Simulation summary

r2SCAN on HSE06 geometries gives a defect pair of a Co interstitial and substitutional Ge in Si (charge +1, spin 1, about C2v symmetry, nucleus: Si with 3 Si at 2.35 Å and 1 Ge at 2.39 Å, 4.58 Å from the atom with the most spin, mean of 2 alike) a N↑ − N↓ in the atom's Voronoi cell of 0.009 electrons.
r2SCAN on HSE06 geometries gives a vacancy of O next to a vacancy of O in HfZrO4 [Pc] (polar orthorhombic phase, Hf and Zr in alternate (001) planes, charge +1, spin 1/2, on the O site with 1 Hf and 2 Zr at a mean 2.11 Å and the O site with 2 Hf and 2 Zr at a mean 2.19 Å, about C1 symmetry, nucleus: Hf with 7 O at 2.04 to 2.26 Å, 6.5 Å from the atom with the most spin) a N↑ − N↓ in the atom's Voronoi cell of 0.004 electrons.
r2SCAN on HSE06 geometries gives a Hf vacancy in ferroelectric orthorhombic HfO$_2$ (charge -1, spin 1/2, about C1 symmetry, nucleus: Hf with 7 O at 2.08 to 2.29 Å, 2.97 Å from the atom with the most spin) (remark: the state is in doubt; the electron may be partly the host's own) a N↑ − N↓ in the atom's Voronoi cell of 0.008 electrons.
DD-PBE0 on HSE06 geometries predicts that a Ni interstitial in 4H-SiC (4H polytype, charge +2, spin 1, about C3v symmetry, nucleus: Si with 4 C at 1.79 to 1.98 Å and 1 Ni at 2.15 Å, 2.15 Å from the atom with the most spin, mean of 3 alike) has a N↑ − N↓ in the atom's Voronoi cell of 0.015 electrons.
r2SCAN on HSE06 geometries predicts that a Ga vacancy in GaAs (charge -2, spin 1/2, about C3v symmetry, nucleus: As with 3 Ga at 2.45 to 2.46 Å, with the most spin) (remark: sensitive to the k-mesh) has a N↑ − N↓ in the atom's Voronoi cell of 0.459 electrons.
DD-PBE0 on HSE06 geometries predicts that a Ga self-interstitial in GaP (charge +2, spin 1/2, about Td symmetry, nucleus: Ga with 4 P at 2.41 Å and 6 Ga at 2.87 Å, part of the defect and with the most spin) has a N↑ − N↓ in the atom's Voronoi cell of 0.212 electrons.
r2SCAN on HSE06 geometries gives a C interstitial in zincblende SiGe [F$\bar{4}$3m] (an ordered alloy, charge +1, spin 1/2, about C2v symmetry, nucleus: Si with 4 Ge at 2.38 to 2.40 Å, 6.94 Å from the atom with the most spin, mean of 4 alike) (remark: sensitive to the k-mesh) a N↑ − N↓ in the atom's Voronoi cell of 0.002 electrons.
PBEsol on HSE06 geometries gives a defect pair of an O interstitial and a Si vacancy in beta-Si$_3$N$_4$ (charge -3, spin 1/2, about Cs symmetry, nucleus: Si with 4 N at 1.72 to 1.74 Å, 4.1 Å from the atom with the most spin, mean of 2 alike) a N↑ − N↓ in the atom's Voronoi cell of 0.001 electrons.
HSE predicts that a defect pair of a F interstitial and N substituting for O in bixbyite In$_2$O$_3$ (charge -1, spin 1/2, about C1 symmetry, nucleus: F with 4 In at 2.22 to 2.41 Å and 4 O at 2.44 to 2.53 Å, part of the defect, 4.14 Å from the atom with the most spin) (remark: a lower, rearranged state exists) has a N↑ − N↓ in the atom's Voronoi cell of -0.001 electrons and a p-projected spin magnetization within the atom's PAW sphere of -0.001 electrons.
r2SCAN on HSE06 geometries gives a defect pair of Mg substituting for Si and B substituting for Si in alpha-quartz SiO$_2$ (charge -2, spin 1/2, about C1 symmetry, nucleus: Si with 4 O at 1.59 to 1.63 Å, 3.09 Å from the atom with the most spin) a N↑ − N↓ in the atom's Voronoi cell of -0.001 electrons.
r2SCAN on HSE06 geometries gives a vacancy of O in rutile TiO2 [P42/mnm] (charge 0, spin 1, about C1 symmetry, nucleus: O with 3 Ti at 1.87 to 2.03 Å, 2.03 Å from the atom with the most spin, the lower in isotropic coupling's size of 2 such) a N↑ − N↓ in the atom's Voronoi cell of 0.009 electrons.
PBEsol on HSE06 geometries gives C on N's site in Si2N2O [Cmc21] (charge 0, spin 1/2, about C1 symmetry, nucleus: Si with 1 O at 1.62 Å and 3 N at 1.71 to 1.73 Å, 4.42 Å from the atom with the most spin) a N↑ − N↓ in the atom's Voronoi cell of 0.002 electrons.
PBEsol on HSE06 geometries gives a defect pair of an O vacancy and an O vacancy in zircon-type HfSiO$_4$ (charge -3, spin 1/2, about C1 symmetry, nucleus: Si with 3 O at 1.71 to 1.75 Å, 2.66 Å from the atom with the most spin) a N↑ − N↓ in the atom's Voronoi cell of 0.125 electrons.